Calculated properties

Within DFT (LDA), Cu9Sn2Rh [Immm] (remark: doubtful: it includes the strain energy of another functional's geometry) is found to have an energy relative to the composition-weighted average of Cu3Sn and Cu3Rh in their I4/mmm forms of -14.62 meV atom⁻¹.